Computed values

| Crystal | Symmetry | Theory | Result |
|---|---|---|---|
| L12 Fe3Ge | - | r²SCAN | field gradient Vzz (Fe) -6.14 ×10²¹ V/m²; field gradient's asymmetry (Fe) 0.00; field gradient Vzz (Ge) 0.00 ×10²¹ V/m² |
| Cs3KMg2I8 | P-3m1 | r2SCAN+rVV10 | field gradient Vzz (K) -0.73 ×10²¹ V/m²; field gradient's asymmetry (K) 0.00; quadrupole coupling size (K) 1.06 MHz; highest NQR line (K) 0.532 MHz; field gradient Vzz (Mg) -1.00 ×10²¹ V/m²; field gradient's asymmetry (Mg) 0.00 |
| Ca2Cu2Si3 | Cmcm | r²SCAN | field gradient Vzz (Cu) -1.92 ×10²¹ V/m²; field gradient's asymmetry (Cu) 0.87; quadrupole coupling size (Cu) 10.2 MHz; highest NQR line (Cu) 5.70 MHz |
| Rb2NaLiTe2 | Ibam | r2SCAN+rVV10 | field gradient Vzz (Te) 2.60 ×10²¹ V/m²; field gradient's asymmetry (Te) 0.29 |
| Rb2Li2ZrSe4 | C2/m | r2SCAN+rVV10 | field gradient Vzz (Rb) -3.20 ×10²¹ V/m²; field gradient's asymmetry (Rb) 0.19; quadrupole coupling size (Rb) 10.3 MHz; highest NQR line (Rb) 5.19 MHz; field gradient Vzz (Li) -0.033 ×10²¹ V/m²; field gradient's asymmetry (Li) 0.52 |
| LiAcTh2N4 | Cmcm | r²SCAN | field gradient Vzz (Li) 0.13 ×10²¹ V/m²; field gradient's asymmetry (Li) 0.71; quadrupole coupling size (Li) 0.126 MHz; highest NQR line (Li) 0.068 MHz; field gradient Vzz (Ac) 16.0 ×10²¹ V/m²; field gradient's asymmetry (Ac) 0.14 |
| Y5Tl3 | P63/mcm | r²SCAN | field gradient Vzz (Tl) 39.6 ×10²¹ V/m²; field gradient's asymmetry (Tl) 0.11 |
| InSn2 | I4/mmm | r²SCAN | field gradient Vzz (In) -1.15 ×10²¹ V/m²; field gradient's asymmetry (In) 0.00; quadrupole coupling size (In) 21.4 MHz; highest NQR line (In) 3.57 MHz; field gradient Vzz (Sn) -1.92 ×10²¹ V/m²; field gradient's asymmetry (Sn) 0.00 |
| Ca2Ag3GaAl4 | P-4m2 | r²SCAN | field gradient Vzz (Ca) 1.35 ×10²¹ V/m²; field gradient's asymmetry (Ca) 0.34; quadrupole coupling size (Ca) 1.34 MHz; highest NQR line (Ca) 0.283 MHz; field gradient Vzz (Ga) -3.55 ×10²¹ V/m²; field gradient's asymmetry (Ga) 0.00 |
| Tl2CdSiSe4 | I-42m | r2SCAN+rVV10 | field gradient Vzz (Se) 21.2 ×10²¹ V/m²; field gradient's asymmetry (Se) 0.53 |
| CoSnAs | P21/c | r²SCAN | field gradient Vzz (Co) 1.76 ×10²¹ V/m²; field gradient's asymmetry (Co) 0.93; quadrupole coupling size (Co) 17.8 MHz; highest NQR line (Co) 3.46 MHz; field gradient Vzz (Sn) 17.4 ×10²¹ V/m²; field gradient's asymmetry (Sn) 0.34 |
| BaAu2P4 | Fddd | r²SCAN | field gradient Vzz (Ba) -5.66 ×10²¹ V/m²; field gradient's asymmetry (Ba) 0.01; quadrupole coupling size (Ba) 32.3 MHz; highest NQR line (Ba) 16.1 MHz; field gradient Vzz (P) -7.65 ×10²¹ V/m²; field gradient's asymmetry (P) 0.66 |
| ErWC2 | Pnma | r²SCAN | field gradient Vzz (W) 20.4 ×10²¹ V/m²; field gradient's asymmetry (W) 0.42 |
| Ca2SeS | R-3m | r²SCAN | field gradient Vzz (Ca) 0.017 ×10²¹ V/m²; field gradient's asymmetry (Ca) 0.00; quadrupole coupling size (Ca) 0.017 MHz; highest NQR line (Ca) 0.004 MHz; field gradient Vzz (Se) 1.56 ×10²¹ V/m²; field gradient's asymmetry (Se) 0.00 |
| BaCaNi4Si2 | P-6m2 | r²SCAN | field gradient Vzz (Ba) -27.0 ×10²¹ V/m²; field gradient's asymmetry (Ba) 0.00; quadrupole coupling size (Ba) 154 MHz; highest NQR line (Ba) 77.0 MHz; field gradient Vzz (Ca) -3.72 ×10²¹ V/m²; field gradient's asymmetry (Ca) 0.00 |
| Fe7Ni2 | P-3m1 | r²SCAN | field gradient Vzz (Ni) -0.32 ×10²¹ V/m²; field gradient's asymmetry (Ni) 0.00; quadrupole coupling size (Ni) 1.25 MHz; highest NQR line (Ni) 0.626 MHz |
| NbGa2Al | I4/mmm | r²SCAN | field gradient Vzz (Nb) -5.26 ×10²¹ V/m²; field gradient's asymmetry (Nb) 0.00; quadrupole coupling size (Nb) 40.7 MHz; highest NQR line (Nb) 6.78 MHz; field gradient Vzz (Ga) -4.32 ×10²¹ V/m²; field gradient's asymmetry (Ga) 0.00 |
| RbCdIn2Br5 | I4/mcm | r2SCAN+rVV10 | field gradient Vzz (In) 3.70 ×10²¹ V/m²; field gradient's asymmetry (In) 0.86; quadrupole coupling size (In) 69.1 MHz; highest NQR line (In) 10.8 MHz |
| TlInRe2O8 | P-3m1 | r²SCAN | field gradient Vzz (Re) 3.89 ×10²¹ V/m²; field gradient's asymmetry (Re) 0.00; quadrupole coupling size (Re) 182 MHz; highest NQR line (Re) 54.7 MHz |
| Rh4GeSi3 | Pm | r²SCAN | field gradient Vzz (Ge) -8.47 ×10²¹ V/m²; field gradient's asymmetry (Ge) 0.63; quadrupole coupling size (Ge) 40.1 MHz; highest NQR line (Ge) 6.47 MHz |
| CaMg3Zn | P21/m | r²SCAN | field gradient Vzz (Ca) 1.51 ×10²¹ V/m²; field gradient's asymmetry (Ca) 0.19; quadrupole coupling size (Ca) 1.49 MHz; highest NQR line (Ca) 0.317 MHz; field gradient Vzz (Zn) -1.20 ×10²¹ V/m²; field gradient's asymmetry (Zn) 0.44 |
| LaNi4Al8 | I4/mmm | r²SCAN | field gradient Vzz (La) 5.89 ×10²¹ V/m²; field gradient's asymmetry (La) 0.00; quadrupole coupling size (La) 29.3 MHz; highest NQR line (La) 6.28 MHz; field gradient Vzz (Ni) -2.55 ×10²¹ V/m²; field gradient's asymmetry (Ni) 0.34 |
| DyAsO4 | I41/amd | r²SCAN | field gradient Vzz (As) -3.68 ×10²¹ V/m²; field gradient's asymmetry (As) 0.00; quadrupole coupling size (As) 27.7 MHz; highest NQR line (As) 13.8 MHz; field gradient Vzz (O) 12.7 ×10²¹ V/m²; field gradient's asymmetry (O) 0.09 |
| Ti3VGa2C2 | P3m1 | r²SCAN | field gradient Vzz (V) -0.76 ×10²¹ V/m²; field gradient's asymmetry (V) 0.00; quadrupole coupling size (V) 0.950 MHz; highest NQR line (V) 0.204 MHz |
| MnPt5Zn6 | Cmmm | r²SCAN | field gradient Vzz (Mn) 6.08 ×10²¹ V/m²; field gradient's asymmetry (Mn) 0.04; quadrupole coupling size (Mn) 48.5 MHz; highest NQR line (Mn) 14.5 MHz |
| GdP7 | P21/c | r²SCAN | field gradient Vzz (Gd) 8.01 ×10²¹ V/m²; field gradient's asymmetry (Gd) 0.85; quadrupole coupling size (Gd) 246 MHz; highest NQR line (Gd) 137 MHz |
| YUO4 | R-3m | r2SCAN+U | field gradient Vzz (Y) -2.71 ×10²¹ V/m²; field gradient's asymmetry (Y) 0.54 |
| C12H12FNO3 | P-1 | r2SCAN+rVV10 | field gradient Vzz (N) -4.62 ×10²¹ V/m²; field gradient's asymmetry (N) 0.91; quadrupole coupling size (N) 2.29 MHz; highest NQR line (N) 2.23 MHz; field gradient Vzz (F) 27.3 ×10²¹ V/m²; field gradient's asymmetry (F) 0.13 |
| NbPdAs2 | Pnma | r²SCAN | field gradient Vzz (Nb) -2.74 ×10²¹ V/m²; field gradient's asymmetry (Nb) 0.36; quadrupole coupling size (Nb) 21.2 MHz; highest NQR line (Nb) 3.49 MHz |
| TaFeAs | Pnma | r²SCAN | field gradient Vzz (As) -2.13 ×10²¹ V/m²; field gradient's asymmetry (As) 0.93; quadrupole coupling size (As) 16.0 MHz; highest NQR line (As) 9.07 MHz |
| VCr2Ru5 | Fmm2 | r²SCAN | field gradient Vzz (V) 1.49 ×10²¹ V/m²; field gradient's asymmetry (V) 0.65; quadrupole coupling size (V) 1.88 MHz; highest NQR line (V) 0.384 MHz; field gradient Vzz (Cr) 0.66 ×10²¹ V/m²; field gradient's asymmetry (Cr) 0.22 |
| A15 Nb3Ir | - | r²SCAN | field gradient Vzz (Nb) 8.55 ×10²¹ V/m²; field gradient's asymmetry (Nb) 0.00; quadrupole coupling size (Nb) 66.1 MHz; highest NQR line (Nb) 11.0 MHz; field gradient Vzz (Ir) 0.00 ×10²¹ V/m² |